DFT results

| crystal | space group | theory | remark | highest-frequency Γ mode without LO–TO splitting [cm^-1] |
|---|---|---|---|---|
| Ge1 Sc2 Te4 | I-4m2 | GGA-PBEsol | without LO-TO splitting | 218 |
| Au1 Cr1 Mn2 N1 | P4/mmm | PET-OMat-S (machine-learned potential) | without LO-TO splitting | 584 |